Simulation summary

| Crystal | Symmetry | System | Method | Remark | Result |
|---|---|---|---|---|---|
| amorphous InGaZnO4 generated with a cooling rate of 270 K/ps | - | O atom (bonded to 2 Ga and 1 Zn; 2.84 Å from the defect) at an O vacancy (charge 0; the missing O was bonded to 1 Ga and 2 Zn; nearest metals Ga at 1.5 Å, Zn at 1.7 Å, Zn at 1.9 Å, Ga at 2.7 Å and Ga at 2.7 Å) | r²SCAN | not checked against measurements; a learned potential made the glass; includes a lasting rearrangement of the glass; with the core hole its sign may differ | initial-state contribution to the O 1s binding energy shift from the average over O atoms in the defect-free film -0.06 eV; O 1s binding energy shift in the initial-state approximation, relative to the same atom without the defect 0.23 eV |
| methyl-terminated amorphous SiO2 with residual OH (2.8 Si-CH3 and 1.4 OH per nm²), a model of SiOCH | - | reaction HexSH → C6H13S* + H* (by S-H scission, opening one of the surface's Si-O bonds; HexSH = hexanethiol), cell footprint 1.45 nm² | rev-vdW-DF2//r2SCAN+rVV10 | not checked against measurements; one patch of a glass that a learned potential made; the slab may have a lower form | reaction energy from the separated reactants to the adsorbed products 0.89 eV |
| monoclinic HfO2 | P21/c | Sn on Hf's site next to interstitial H, charge +1, C1 symmetry | PBEsol at r2SCAN's lattice | - | H–O bond length at the defect 0.996 Å; H···A distance (A = nearest acceptor faced by the defect H, here O) 1.925 Å |
| CH3C(C)CHC(CH3)CH2O(ads) → CH3C(C)CHC(CH3)CHO(ads) + H(ads) on the Ru(0001) surface | - | - | optB88-vdW//rev-vdW-DF2 | the same calculation in rev-vdW-DF2 missed its lab check | transition-state energy relative to the adsorbed reactant 0.72 eV |